Calculated properties

r2SCAN gives a neutral F vacancy (next to 1 Mn) in LaMnF5 [C2/c] (28-atom cell) (remark: not the ground state) a total spin moment ms of the cell of 19 μB and a largest local magnetic moment (spin contribution) of 4.385 μB.
r2SCAN-L predicts that a neutral interstitial C atom (C_i) in cubic Ni7Si [Fm-3m] (32 atoms/cell) (remark: doubtful) has a total spin moment ms of the cell of 8.94 μB.
r2SCAN+rVV10 gives Se substituting for Mo in wolframite-type NiMoO4 [P2/c] (1 in 4) (remark: not the ground state) a total spin moment ms of the cell of 8 μB and a largest local magnetic moment (spin contribution) of 1.652 μB.
r2SCAN+rVV10 gives a substitutional Cr impurity at the Pt site (Cr_Pt) in monoclinic PtBr2I2 [C2/m] (substituted fraction x = 1/5) (remark: doubtful: the moment doesn't fit the electron count, so bands are partly filled on this k-mesh) a total spin moment ms of the cell of 2.58 μB and a largest local magnetic moment (spin contribution) of 2.964 μB.
HSE03 gives neutral antisite Ta on the Nb sublattice (Ta_Nb) in orthorhombic Ta3Nb2Fe [Cmmm] (24 atoms/cell) (remark: doubtful) a total spin moment ms of the cell of 4.97 μB.
rVV10 predicts that a substitutional Bi impurity at the Si site (Bi_Si) in orthorhombic SiS2 [Ibam] (substituted fraction x = 1/16) has a total spin moment ms of the cell of 1 μB and a largest local magnetic moment (spin contribution) of 0.134 μB.
r2SCAN gives a neutral N vacancy (site 5 of 5) in In2B3N5 [Cm] (30-atom cell) a total spin moment ms of the cell of 1 μB and a largest local magnetic moment (spin contribution) of 0.318 μB.
r2SCAN gives neutral antisite Al on the As sublattice (Al_As) (next to 1 Al and 3 In) in monoclinic In3GaAl2As6 [Cm] (36 atoms/cell) (remark: doubtful) a total spin moment ms of the cell of 0.333 μB and a largest local magnetic moment (spin contribution) of 0.059 μB.
PBEsol+U predicts that a substitutional As impurity at the Mg site (As_Mg) (6-fold site) in ordered inverse spinel Mg2TiO4 (substituted fraction x = 1/8) has a total spin moment ms of the cell of 1 μB and a largest local magnetic moment (spin contribution) of 0.849 μB.
r2SCAN gives a substitutional Fe impurity at the Ir site (Fe_Ir) in cubic Ca4Ir [Pm-3m] (substituted fraction x = 1/8) (remark: doubtful) a total spin moment ms of the cell of 4.638 μB.
PBEsol predicts that a substitutional H impurity at the O site (H_O) (site 3 of 4) in monoclinic Zn3Ta2O8 [C2/c] (substituted fraction x = 1/16) has a total spin moment ms of the cell of 1 μB and a largest local magnetic moment (spin contribution) of 0.163 μB.
PBEsol predicts that the neutral I vacancy (V_I) (5-fold site) in α-Cs2CdI4 [P2_1/m] (28 atoms/cell) (remark: doubtful: the moment doesn't fit the electron count, so bands are partly filled on this k-mesh) has a total spin moment ms of the cell of 0.752 μB and a largest local magnetic moment (spin contribution) of 0.196 μB.
AM05 predicts that a substitutional Si impurity at the N site (Si_N) in cubic Cu3N [Pm-3m] (11.1% Si-doped) (remark: doubtful: the moment doesn't fit the electron count, so bands are partly filled on this k-mesh) has a total spin moment ms of the cell of 0.548 μB and a largest local magnetic moment (spin contribution) of 0.062 μB.
LDA gives a neutral N vacancy in CsNiC2N2Br [I4/mmm] (28-atom cell) a total spin moment ms of the cell of 3 μB and a largest local magnetic moment (spin contribution) of 1.333 μB.
B1WC gives a substitutional Bi impurity at the Si site (Bi_Si) (next to 3 Ge and 1 Sn) in trigonal Sn5Ge4Si3 [P3m1] (substituted fraction x = 1/9) (remark: doubtful) a total spin moment ms of the cell of 0.500 μB and a largest local magnetic moment (spin contribution) of 0.044 μB.
mBJ predicts that Si substituting for As in RaCd2As2 [P-3m1] (16.7% Si) (remark: doubtful) has a total spin moment ms of the cell of 0.168 μB and a largest local magnetic moment (spin contribution) of 0.032 μB.
r2SCAN predicts that a substitutional Ga impurity at the Mn site (Ga_Mn) in orthorhombic Cu2MnZrS4 [Fmm2] (substituted fraction x = 1/4) (remark: doubtful: the moment doesn't fit the electron count, so bands are partly filled on this k-mesh) has a total spin moment ms of the cell of 4.792 μB and a largest local magnetic moment (spin contribution) of 4.180 μB.
PBEsol gives a substitutional In impurity at the Sn site (In_Sn) in a sheet of SnO2 (substituted fraction x = 1/12) a total spin moment ms of the cell of 1 μB and a largest local magnetic moment (spin contribution) of 0.081 μB.
r2SCAN gives a substitutional C impurity at the O site (C_O) (site 1 of 3) in high-pressure δ-V2O5 (5% C-doped) a total spin moment ms of the cell of 2 μB and a largest local magnetic moment (spin contribution) of 0.857 μB.
BLYP gives Sb substituting for Zn (site 2 of 5) in 15R-ZnS [R3m] (5% Sb) a total spin moment ms of the cell of 0.993 μB and a largest local magnetic moment (spin contribution) of 0.251 μB.
r2SCAN gives I substituting for Se (next to 3 Cr and 1 Mn) in Mn2Cr3AlSe8 [R-3m] (1 in 16) a total spin moment ms of the cell of 38.93 μB and a largest local magnetic moment (spin contribution) of 4.414 μB.
r2SCAN predicts that a substitutional Cr impurity at the Pt site (Cr_Pt) in triclinic CuPtF6 [P-1] (substituted fraction x = 1/6) has a total spin moment ms of the cell of 8 μB and a largest local magnetic moment (spin contribution) of 1.734 μB.
BLYP predicts that neutral antisite Ga on the Te sublattice (Ga_Te) in a sheet of HgGaTeI (36 atoms/cell) has a total spin moment ms of the cell of 1 μB and a largest local magnetic moment (spin contribution) of 0.216 μB.
BEEF-vdW predicts that a substitutional Cu impurity at the Ca site (Cu_Ca) in rhombohedral Ca3UO6 [R-3] (substituted fraction x = 1/12) has a total spin moment ms of the cell of 1 μB and a largest local magnetic moment (spin contribution) of 0.539 μB.